Relaxed structures from a DFT study of these cases:
- N on O's site with added H near the interface of amorphous SiO2 on β-Ga2O3(-201)
- N on O's site near the interface of amorphous SiO2 on β-Ga2O3(-201)

They can include metastable forms and reference structures, such as a clean host or a free molecule. Learned potentials proposed many of the starting structures, and made any amorphous part.

A periodic cell (Ga60HNO155Si33, charge +1, net moment 1 μB), relaxed in r2SCAN:
250
Lattice="10.5862 0 0 0.3246 10.5813 0 0 0 27.0751" pbc="T T T"
Ga 4.091 6.827 0.297
Ga 7.996 0.591 0.375
Ga 10.265 2.882 0.636
Ga 1.755 4.758 0.69
O 9.784 1.099 0.847
O 3.507 5.16 0.852
O 5.819 7.161 0.893
O 8.052 9.389 0.896
O 1.425 3.025 1.131
O 8.96 6.523 1.057
O 2.074 0.323 1.224
Ga 6.376 8.827 1.29
O 10.759 8.878 1.268
O 6.954 1.627 1.437
O 3.033 7.994 1.384
O 4.123 2.372 1.481
O 6.296 4.465 1.461
O 5.144 10.103 1.528
O 9.078 3.841 1.594
O 0.83 5.97 1.697
Ga 4.556 4.085 2.211
Ga 0.152 0.067 2.278
Ga 5.321 1.204 2.345
Ga 7.445 3.234 2.318
Ga 6.585 6.095 2.324
Ga 9.033 8.449 2.269
Ga 2.48 2.085 2.403
Ga 1.476 7.543 2.425
Ga 3.524 9.603 2.409
Ga 9.69 5.451 2.541
O 7.201 7.979 2.965
O 0.798 1.505 3.321
O 1.701 9.308 3.331
O 9.521 10.046 3.275
O 2.985 3.666 3.411
O 5.078 5.671 3.387
O 10.027 7.274 3.421
O 3.495 0.736 3.461
O 5.788 2.867 3.467
O 7.946 5.282 3.46
O 6.358 0.096 3.67
O 8.525 2.278 3.698
O 10.714 4.375 3.746
O 4.528 8.535 3.678
O 2.309 6.534 3.795
Ga 8.031 0.596 4.179
Ga 10.241 2.67 4.184
Ga 1.844 4.813 4.225
Ga 6.199 9.017 4.231
Ga 4.038 6.866 4.25
Ga 1.522 9.418 5.222
Ga 3.399 0.927 5.299
Ga 5.578 3.077 5.263
Ga 7.769 5.196 5.301
Ga 9.923 7.314 5.285
O 3.197 9.833 5.85
O 5.077 1.412 5.902
O 7.257 3.53 5.928
O 9.453 5.641 5.901
O 1.014 7.767 5.862
O 0.029 0.036 6.017
O 6.577 6.404 6.006
O 8.716 8.516 5.994
O 7.848 0.738 6.09
O 2.239 2.135 6.065
O 10.103 2.8 6.067
O 4.426 4.253 6.076
O 1.668 4.914 6.096
O 3.837 7.03 6.099
O 6.017 9.138 6.063
Ga 6.063 0.262 7.032
Ga 8.392 2.459 7.02
Ga 0.705 1.544 7.089
Ga 2.862 3.673 7.088
Ga 10.508 4.549 7.113
Ga 5.037 5.802 7.074
Ga 2.072 6.663 7.081
Ga 7.203 7.896 7.092
Ga 4.206 8.781 7.114
Ga 9.386 10.029 7.06
O 9.466 1.212 8.107
O 3.277 5.408 8.117
O 0.543 6.066 8.139
O 5.449 7.548 8.082
O 2.677 8.183 8.121
O 7.612 9.69 8.086
O 4.847 10.339 8.086
O 1.085 3.302 8.156
O 8.938 3.94 8.153
O 10.413 8.933 8.249
O 1.698 0.47 8.32
O 6.643 1.888 8.314
O 3.859 2.61 8.347
O 6.093 4.747 8.298
O 8.254 6.807 8.286
Ga 9.945 7.262 8.838
Ga 7.779 5.141 8.915
Ga 1.508 9.377 8.871
Ga 3.379 0.921 8.956
Ga 5.413 3.232 9.02
H 6.761 1.38 9.143
Ga 5.274 7.656 9.946
Ga 9.383 1.336 9.984
Ga 0.979 3.412 10.042
Ga 3.116 5.544 9.975
Ga 7.506 9.727 9.979
O 7.004 8.037 10.406
O 9.221 10.203 10.391
O 4.82 5.96 10.477
O 0.475 1.741 10.579
O 2.659 3.88 10.607
O 6.055 0.377 10.714
O 9.83 7.284 10.688
O 4.202 8.923 10.662
O 1.335 9.426 10.707
O 3.207 1.14 10.772
O 5.535 3.264 10.849
O 7.657 5.205 10.78
O 2.021 6.785 10.755
O 10.386 4.551 10.955
N 8.204 2.399 11.084
Ga 8.003 6.995 11.613
Ga 10.246 9.168 11.632
Ga 0.501 6.17 11.693
Ga 2.71 8.375 11.734
Ga 5.745 4.931 11.843
Ga 1.512 0.708 11.909
Ga 4.686 10.452 11.913
Ga 6.523 1.804 11.967
Ga 3.621 2.797 11.997
Ga 8.78 4.064 11.97
O 8.657 8.628 12.45
O 6.384 6.476 12.647
O 10.417 0.151 12.679
O 2.97 10.01 12.681
O 4.851 1.556 12.752
O 0.707 7.861 12.835
O 1.992 2.303 12.92
O 4.213 4.414 12.877
O 1.437 5.159 13.009
O 8.989 5.916 12.96
O 3.654 7.28 12.986
O 5.716 9.362 13.127
O 6.979 3.719 13.19
O 7.542 0.698 13.369
O 9.721 2.989 13.355
Ga 9.272 1.222 13.548
Ga 7.478 9.472 13.53
Ga 3.106 5.687 13.609
Ga 0.878 3.53 13.701
Ga 5.377 7.639 13.703
Si 8.424 6.57 14.424
O 7.39 7.845 14.536
Si 0.569 7.877 14.465
Si 6.985 3.899 14.833
O 9.781 7.24 15.047
O 0.876 9.382 14.957
O 1.671 6.855 15.062
O 7.813 5.264 15.195
O 0.752 4.171 15.421
O 4.815 7.248 15.385
O 9.345 0.547 15.506
O 7.663 2.558 15.5
O 5.513 3.993 15.526
O 3.146 5.157 15.655
Si 1.503 5.48 15.944
Si 0.555 10.462 16.097
O 1.21 1.149 16.289
Si 8.106 1.3 16.393
O 3.26 2.793 16.424
Si 4.186 4.109 16.419
Si 4.85 8.039 16.749
O 6.923 0.303 16.845
O 3.915 9.393 16.823
O 6.385 8.47 17.127
Si 2.155 2.025 17.315
O 0.931 5.915 17.361
O 0.444 9.616 17.443
O 8.933 1.715 17.696
O 4.465 4.584 17.945
O 4.24 7.156 17.983
Si 6.774 9.771 17.988
O 3.053 1.076 18.236
O 8.084 4.126 18.165
O 1.3 2.962 18.325
Si 3.826 10.123 18.282
Si 10.747 6.27 18.744
O 9.127 6.417 18.683
Si 4.856 5.923 18.814
O 6.461 6.125 18.798
O 5.388 10.137 18.802
Si 8.451 2.719 18.864
Si 0.982 9.227 18.936
O 8.016 9.518 19.002
Si 7.885 5.454 19.083
O 2.574 9.457 19.103
O 0.735 7.673 19.251
O 7.08 2.16 19.53
Si 0.622 3.456 19.73
O 0.533 5.069 19.742
O 9.717 2.829 19.851
O 10.555 10.105 19.857
O 4.284 5.92 20.326
Si 9.003 9.787 20.274
O 7.89 4.957 20.621
Si 6.926 1.542 21.037
O 8.085 0.435 21.113
O 1.408 3.055 21.056
O 5.469 0.881 21.253
O 9.1 8.54 21.303
O 3.299 10.285 21.717
Si 4.378 5.598 21.933
Si 7.286 4.348 22.004
O 7.308 2.729 22.057
O 5.724 4.728 22.142
Si 4.128 0.811 22.16
O 3.539 2.296 22.195
Si 2.334 3.338 22.348
O 3.021 4.799 22.338
O 0.877 8.785 22.539
Si 9.815 8.649 22.765
Si 2.154 9.777 22.819
O 4.506 6.882 22.916
O 8.255 4.915 23.154
O 1.179 0.584 23.301
O 9.268 10.002 23.491
O 9.306 7.341 23.576
O 4.569 0.487 23.68
O 1.457 3.097 23.718
O 3.059 9.188 24.018
Si 8.255 6.211 24.124
O 6.717 6.625 24.253
Si 0.911 1.722 24.392
Si 5.207 7.168 24.384
Si 4.401 9.884 24.645
O 9.917 1.601 24.743
O 5.516 8.745 24.682
Si 8.989 0.24 24.885
O 8.707 5.782 25.6
O 4.259 6.649 25.574
O 7.67 0.718 25.66
O 1.656 1.423 25.818
O 9.92 9.692 25.905
O 4.075 10.474 26.12
O 0.223 7.216 26.31
O 1.798 9.364 26.333
Si 2.251 0.162 26.663
O 10.702 4.619 26.713
Si 0.364 8.769 26.687
Si 9.774 6.026 26.761

A periodic cell (Ga60HNO155Si33, charge +1, net moment 1 μB), relaxed in r2SCAN:
250
Lattice="10.5862 0 0 0.3246 10.5813 0 0 0 27.0751" pbc="T T T"
Ga 4.111 6.837 0.299
Ga 8.007 0.596 0.367
Ga 10.278 2.894 0.626
Ga 1.773 4.768 0.68
O 9.795 1.111 0.837
O 3.526 5.169 0.854
O 5.836 7.173 0.905
O 8.065 9.397 0.895
O 8.982 6.536 1.046
O 1.437 3.037 1.126
O 2.081 0.334 1.223
Ga 6.392 8.839 1.311
O 10.775 8.888 1.262
O 6.96 1.637 1.42
O 3.053 8.003 1.383
O 4.131 2.381 1.479
O 6.307 4.476 1.465
O 5.153 10.112 1.522
O 9.09 3.856 1.581
O 0.854 5.977 1.694
Ga 4.57 4.091 2.215
Ga 0.168 0.083 2.269
Ga 5.332 1.213 2.336
Ga 7.458 3.237 2.301
Ga 6.598 6.107 2.328
Ga 9.051 8.463 2.267
Ga 2.488 2.096 2.402
Ga 1.495 7.551 2.419
Ga 3.542 9.609 2.406
Ga 9.71 5.464 2.525
O 7.216 8.001 2.979
O 0.807 1.523 3.316
O 1.728 9.315 3.324
O 9.541 10.058 3.264
O 2.999 3.676 3.41
O 7.972 5.318 3.448
O 5.101 5.676 3.403
O 10.058 7.292 3.414
O 3.507 0.742 3.459
O 5.796 2.869 3.461
O 6.372 0.106 3.655
O 8.537 2.287 3.668
O 0.141 4.394 3.741
O 4.547 8.547 3.69
O 2.331 6.549 3.797
Ga 8.047 0.607 4.163
Ga 10.243 2.689 4.177
Ga 1.86 4.826 4.219
Ga 4.06 6.875 4.259
Ga 6.213 9.042 4.257
Ga 1.572 9.411 5.207
Ga 3.443 0.923 5.295
Ga 5.614 3.069 5.262
Ga 7.792 5.223 5.283
Ga 9.959 7.324 5.275
O 5.109 1.407 5.909
O 7.292 3.558 5.882
O 9.473 5.662 5.899
O 1.047 7.774 5.87
O 3.235 9.836 5.869
O 0.077 0.026 5.984
O 6.606 6.406 6.044
O 8.747 8.513 5.999
O 7.901 0.72 6.054
O 2.291 2.13 6.077
O 10.119 2.816 6.057
O 4.462 4.235 6.098
O 1.705 4.917 6.091
O 3.873 7.02 6.114
O 6.036 9.16 6.092
Ga 0.721 1.547 7.032
Ga 9.419 10.039 7.015
Ga 6.125 0.359 7.13
Ga 8.322 2.46 7.06
Ga 2.913 3.657 7.102
Ga 10.531 4.547 7.076
Ga 5.075 5.777 7.095
Ga 2.105 6.659 7.076
Ga 7.224 7.928 7.101
Ga 4.263 8.787 7.111
O 9.546 1.207 8.034
O 1.138 3.319 8.127
O 3.298 5.394 8.122
O 0.561 6.075 8.125
O 5.472 7.542 8.106
O 2.723 8.183 8.135
O 7.637 9.693 8.097
O 6.801 1.879 8.211
O 8.975 3.952 8.153
O 4.89 10.331 8.156
O 1.709 0.482 8.312
O 8.259 6.84 8.314
O 10.435 8.956 8.254
O 3.913 2.595 8.427
O 6.093 4.715 8.354
Ga 9.966 7.276 8.818
Ga 1.538 9.381 8.839
Ga 7.791 5.153 8.871
Ga 3.38 0.911 8.96
Ga 5.593 3.056 8.994
Ga 9.443 1.34 9.857
Ga 1.013 3.462 9.975
Ga 3.175 5.502 9.962
Ga 5.309 7.682 9.95
Ga 7.462 9.886 9.961
O 6.997 8.167 10.447
O 9.21 10.255 10.381
O 0.507 1.793 10.514
O 4.836 5.996 10.502
H 7.526 2.45 10.586
O 2.689 3.852 10.63
O 2.05 6.749 10.72
O 9.856 7.343 10.682
O 4.216 8.929 10.726
O 1.381 9.433 10.707
O 3.145 1.019 10.822
O 10.449 4.638 10.847
O 7.685 5.258 10.752
O 6.043 0.445 10.905
O 5.626 3.238 10.884
N 8.406 2.4 11.094
Ga 8.005 7.064 11.588
Ga 10.243 9.183 11.591
Ga 0.526 6.202 11.689
Ga 2.7 8.284 11.672
Ga 8.881 4.169 11.826
Ga 5.741 4.938 11.831
Ga 1.43 0.798 11.853
Ga 4.784 10.452 11.888
Ga 3.508 2.878 12.115
Ga 6.326 1.913 12.259
O 8.682 8.672 12.48
O 10.375 0.215 12.61
O 6.395 6.481 12.633
O 2.94 10.035 12.642
Ga 9.075 1.453 12.803
O 0.746 7.874 12.813
O 4.634 1.572 12.862
O 1.894 2.324 12.946
O 4.189 4.479 12.895
O 8.993 5.947 12.908
O 1.442 5.168 13.008
O 3.644 7.334 13.01
O 6.856 3.604 13.226
O 5.712 9.399 13.202
O 9.674 3.134 13.276
O 7.477 0.764 13.382
Ga 7.506 9.512 13.568
Ga 0.803 3.576 13.749
Ga 3.084 5.75 13.685
Ga 5.413 7.642 13.719
Si 8.414 6.551 14.39
O 7.388 7.837 14.52
Si 0.564 7.883 14.45
Si 6.951 3.839 14.874
O 0.877 9.389 14.91
O 9.783 7.21 15.008
O 7.78 5.232 15.12
O 1.673 6.854 15.052
O 4.798 7.219 15.374
O 7.646 2.53 15.541
O 0.695 4.214 15.453
O 9.216 0.331 15.629
O 5.477 3.962 15.569
O 3.115 5.147 15.689
Si 1.478 5.501 15.979
Si 0.457 10.414 16.097
O 1.099 1.13 16.295
Si 8.079 1.231 16.402
O 3.183 2.769 16.415
Si 4.138 4.065 16.451
Si 4.822 8.008 16.75
O 3.873 9.35 16.821
O 6.814 0.33 16.875
O 6.349 8.457 17.126
Si 2.073 1.985 17.303
O 0.912 5.971 17.381
O 0.509 9.489 17.408
O 8.881 1.684 17.717
O 4.412 4.534 17.978
O 4.206 7.104 17.962
Si 6.719 9.768 17.992
O 2.983 1.031 18.206
O 8.084 4.126 18.157
O 1.255 2.942 18.326
Si 3.778 10.086 18.282
O 9.095 6.426 18.687
Si 4.827 5.889 18.816
O 6.429 6.092 18.771
Si 10.713 6.273 18.773
O 5.331 10.103 18.815
Si 8.416 2.711 18.86
Si 0.971 9.187 18.936
O 7.97 9.512 18.997
Si 7.862 5.447 19.079
O 2.562 9.409 19.135
O 0.706 7.651 19.33
O 7.033 2.197 19.54
Si 0.58 3.434 19.733
O 0.49 5.046 19.736
O 10.526 10.107 19.797
O 9.676 2.814 19.861
Si 8.982 9.796 20.246
O 4.274 5.915 20.332
O 7.859 4.962 20.619
Si 6.913 1.553 21.036
O 8.083 0.455 21.082
O 1.377 3.052 21.059
O 5.465 0.874 21.259
O 9.088 8.56 21.288
O 3.291 10.291 21.712
Si 4.366 5.596 21.939
Si 7.271 4.348 22.007
O 7.298 2.73 22.069
Si 4.117 0.82 22.152
O 3.529 2.306 22.165
O 5.708 4.723 22.155
Si 2.319 3.34 22.338
O 3.002 4.804 22.335
O 0.869 8.798 22.523
Si 9.807 8.664 22.748
Si 2.148 9.783 22.813
O 4.498 6.883 22.918
O 8.248 4.924 23.147
O 1.175 0.589 23.301
O 9.263 10.016 23.48
O 9.301 7.354 23.558
O 4.543 0.512 23.68
O 1.457 3.101 23.717
O 3.053 9.193 24.013
Si 8.256 6.223 24.113
O 6.719 6.638 24.25
Si 0.911 1.727 24.392
Si 5.209 7.182 24.378
Si 4.394 9.895 24.637
O 9.918 1.609 24.744
O 5.516 8.762 24.655
Si 8.99 0.246 24.877
O 8.719 5.795 25.587
O 4.271 6.668 25.577
O 7.671 0.72 25.654
O 1.659 1.433 25.818
O 9.926 9.697 25.894
O 4.079 10.478 26.117
O 0.238 7.226 26.299
O 1.805 9.375 26.33
Si 2.257 0.172 26.661
O 10.718 4.632 26.704
Si 9.788 6.037 26.746
Si 0.372 8.779 26.68

A periodic cell (Ga60HNO155Si33, charge +2), relaxed in r2SCAN:
250
Lattice="10.5862 0 0 0.3246 10.5813 0 0 0 27.0751" pbc="T T T"
Ga 4.091 6.815 0.29
Ga 7.995 0.59 0.364
Ga 10.268 2.883 0.614
Ga 1.753 4.761 0.683
O 9.777 1.106 0.853
O 3.506 5.155 0.88
O 5.817 7.154 0.895
O 8.052 9.392 0.898
O 1.42 3.034 1.147
O 8.962 6.526 1.055
O 2.073 0.338 1.221
Ga 6.374 8.825 1.263
O 10.761 8.881 1.265
O 6.951 1.628 1.434
O 3.036 7.989 1.376
O 4.125 2.38 1.5
O 6.292 4.466 1.48
O 5.144 10.103 1.513
O 9.08 3.84 1.584
O 0.832 5.969 1.698
Ga 4.542 4.106 2.237
Ga 0.146 0.067 2.27
Ga 5.331 1.189 2.347
Ga 7.458 3.226 2.314
Ga 6.593 6.113 2.333
Ga 9.035 8.445 2.26
Ga 2.459 2.077 2.409
Ga 1.474 7.547 2.414
Ga 3.521 9.6 2.388
Ga 9.693 5.451 2.532
O 7.199 7.979 2.962
O 0.795 1.496 3.332
O 1.707 9.309 3.324
O 9.523 10.04 3.276
O 2.988 3.655 3.425
O 5.084 5.674 3.397
O 10.027 7.274 3.419
O 3.504 0.742 3.452
O 5.778 2.876 3.46
O 7.947 5.278 3.453
O 6.356 0.099 3.672
O 8.521 2.277 3.697
O 10.713 4.375 3.744
O 4.524 8.541 3.672
O 2.308 6.535 3.79
Ga 8.036 0.59 4.175
Ga 10.238 2.671 4.179
Ga 1.839 4.816 4.222
Ga 4.033 6.876 4.248
Ga 6.197 9.016 4.223
Ga 1.527 9.42 5.213
Ga 3.403 0.931 5.292
Ga 5.581 3.081 5.263
Ga 7.773 5.202 5.295
Ga 9.927 7.318 5.28
O 3.201 9.84 5.85
O 5.081 1.416 5.899
O 7.26 3.536 5.917
O 9.455 5.646 5.899
O 1.016 7.773 5.864
O 0.037 0.035 6.021
O 6.58 6.409 6.003
O 8.723 8.518 6.001
O 7.854 0.736 6.083
O 2.249 2.136 6.071
O 10.107 2.801 6.064
O 4.43 4.255 6.08
O 1.672 4.917 6.095
O 3.838 7.033 6.099
O 6.019 9.139 6.059
Ga 6.068 0.26 7.023
Ga 8.393 2.463 7.008
Ga 0.708 1.546 7.082
Ga 2.867 3.678 7.089
Ga 10.512 4.554 7.106
Ga 5.042 5.808 7.07
Ga 2.074 6.667 7.082
Ga 7.208 7.897 7.089
Ga 4.209 8.785 7.111
Ga 9.391 10.032 7.056
O 9.466 1.217 8.102
O 8.942 3.943 8.148
O 3.278 5.409 8.121
O 0.545 6.07 8.138
O 5.451 7.551 8.082
O 2.679 8.189 8.123
O 7.611 9.698 8.088
O 4.851 10.344 8.088
O 1.09 3.306 8.156
O 1.694 0.482 8.333
O 6.66 1.901 8.281
O 6.1 4.758 8.296
O 8.256 6.814 8.29
O 10.41 8.945 8.267
O 3.868 2.617 8.359
Ga 9.949 7.265 8.839
Ga 7.786 5.145 8.913
Ga 1.512 9.382 8.873
Ga 3.381 0.927 8.953
Ga 5.434 3.233 9.007
H 6.845 1.422 9.108
Ga 5.276 7.644 9.944
Ga 9.371 1.347 9.973
Ga 0.977 3.42 10.034
Ga 3.12 5.534 9.978
Ga 7.495 9.729 9.976
O 7 8.04 10.411
O 9.213 10.215 10.393
O 4.825 5.947 10.481
O 0.461 1.749 10.582
O 2.668 3.863 10.611
O 6.047 0.368 10.74
O 2.018 6.775 10.749
O 9.836 7.294 10.692
O 4.197 8.913 10.661
O 1.341 9.432 10.714
O 3.192 1.126 10.78
O 5.616 3.26 10.835
O 7.667 5.217 10.778
O 10.386 4.554 10.949
N 8.193 2.409 11.066
Ga 8.008 7 11.615
Ga 10.245 9.166 11.636
Ga 0.499 6.168 11.704
Ga 2.705 8.35 11.733
Ga 1.497 0.7 11.91
Ga 5.754 4.924 11.855
Ga 4.706 10.439 11.891
Ga 6.543 1.803 11.983
Ga 3.58 2.803 12.036
Ga 8.777 4.065 11.964
O 8.654 8.634 12.451
O 6.386 6.479 12.644
O 10.415 0.146 12.682
O 4.841 1.567 12.733
O 2.981 10.005 12.67
O 0.717 7.861 12.835
O 1.971 2.289 12.934
O 4.21 4.413 12.871
O 1.449 5.145 13.001
O 8.996 5.916 12.958
O 3.657 7.269 12.98
O 5.712 9.363 13.131
O 6.976 3.712 13.188
O 9.714 2.985 13.344
O 7.535 0.697 13.368
Ga 7.476 9.468 13.542
Ga 9.271 1.216 13.562
Ga 3.105 5.688 13.641
Ga 0.867 3.534 13.716
Ga 5.375 7.638 13.71
Si 8.43 6.565 14.428
O 7.387 7.836 14.53
Si 0.575 7.878 14.47
Si 6.987 3.893 14.839
O 9.783 7.247 15.044
O 0.888 9.383 14.956
O 1.672 6.843 15.053
O 7.82 5.257 15.188
O 0.738 4.177 15.426
O 4.801 7.24 15.381
O 9.349 0.544 15.499
O 7.667 2.549 15.492
O 5.512 3.992 15.52
O 3.142 5.147 15.653
Si 1.499 5.478 15.958
Si 0.561 10.459 16.104
O 1.214 1.147 16.288
Si 8.111 1.297 16.399
O 3.263 2.787 16.413
Si 4.189 4.102 16.425
O 6.928 0.296 16.84
Si 4.844 8.033 16.751
O 3.906 9.383 16.822
O 6.382 8.466 17.107
Si 2.163 2.02 17.316
O 0.931 5.925 17.368
O 0.442 9.609 17.444
O 8.947 1.716 17.691
O 4.465 4.579 17.947
O 4.241 7.146 17.983
Si 6.775 9.76 17.982
O 3.067 1.074 18.231
O 8.107 4.127 18.165
O 1.312 2.965 18.318
Si 3.825 10.117 18.283
O 9.133 6.418 18.697
Si 4.86 5.918 18.82
O 6.465 6.115 18.79
Si 10.752 6.271 18.761
O 5.389 10.121 18.796
Si 8.47 2.719 18.866
Si 0.977 9.229 18.945
O 8.017 9.501 18.991
Si 7.891 5.45 19.088
O 2.569 9.465 19.106
O 0.74 7.674 19.263
O 7.095 2.162 19.519
Si 0.642 3.45 19.733
O 0.547 5.064 19.748
O 9.737 2.821 19.853
O 10.541 10.107 19.856
O 4.29 5.919 20.331
Si 8.99 9.778 20.272
O 7.886 4.95 20.623
Si 6.912 1.545 21.023
O 1.447 3.039 21.045
O 8.048 0.415 21.11
O 5.434 0.923 21.213
O 9.097 8.53 21.3
O 3.279 10.306 21.721
Si 4.377 5.598 21.94
Si 7.281 4.341 22.006
O 7.303 2.723 22.051
Si 4.129 0.811 22.165
O 5.721 4.727 22.152
O 3.532 2.288 22.299
O 3.018 4.801 22.344
Si 2.329 3.34 22.366
O 0.87 8.793 22.543
Si 9.81 8.645 22.762
Si 2.145 9.787 22.825
O 4.503 6.882 22.929
O 8.249 4.91 23.158
O 1.169 0.584 23.333
O 9.252 9.995 23.489
O 4.64 0.414 23.646
O 9.306 7.337 23.578
O 1.41 3.117 23.713
O 3.059 9.19 24.016
Si 8.252 6.209 24.119
O 6.717 6.634 24.257
Si 0.874 1.742 24.392
Si 5.197 7.144 24.403
Si 4.4 9.879 24.649
O 9.878 1.612 24.734
O 5.476 8.71 24.788
Si 8.967 0.24 24.875
O 8.703 5.781 25.599
O 4.253 6.574 25.578
O 7.647 0.706 25.658
O 1.597 1.46 25.84
O 9.914 9.706 25.907
O 4.051 10.543 26.092
O 0.225 7.223 26.31
O 1.797 9.381 26.333
Si 2.23 0.194 26.649
O 10.706 4.623 26.71
Si 0.362 8.78 26.678
Si 9.774 6.032 26.751
